Q: What does r2SCAN meta-GGA give for Ta diffusion along the coincidence interface of Rh(111) with Ti-terminated TiN(111) (matched at 16:13 surface cells, rotated by 13.9°, TiN strained by -0.4% and -0.4%) (remark: this method missed its lab check; an idealized interface)?
A: The energy of substitutional Ta above the most favourable Ta configuration there is 0.00 eV.